{"compound": "La8Zn", "space_group": "I4/mmm", "system": "(1 1 0) surface, 7.5 Å film", "method": "r2SCAN+SOC", "electron work function [eV]": 2.89}
{"compound": "CrFeSi", "space_group": "F-43m", "system": "(1 1 0) surface, 13.1 Å film", "method": "MS2", "electron work function [eV]": 4.61}
{"compound": "Rh2Ge", "space_group": "Pnma", "system": "(1 0 0) surface, 10.8 Å film", "method": "r2SCAN+SOC", "electron work function [eV]": 4.56}
{"compound": "Ir2Rh", "space_group": "I4_1/amd", "system": "(0 0 1) surface, 11.4 Å film", "method": "HSE06", "electron work function [eV]": 5.45}
{"compound": "MnPt2Zn8", "space_group": "Immm", "system": "(0 1 0) surface, 7.0 Å film", "method": "HSE06", "remark": "not the ground state", "electron work function [eV]": 4.28}
{"compound": "Mg5In", "space_group": "Amm2", "system": "(1 0 0) surface, 6.5 Å film", "method": "TM", "electron work function [eV]": 3.38}
{"compound": "MgIrO4", "space_group": "P21/c", "system": "(001) surface, 7.5 Å film", "method": "r2SCAN", "electron work function [eV]": 5.91}
{"compound": "CoPtNi3Al3", "space_group": "P4mm", "system": "(1 1 0) surface, 10.0 Å film", "method": "LDA", "electron work function [eV]": 5.00}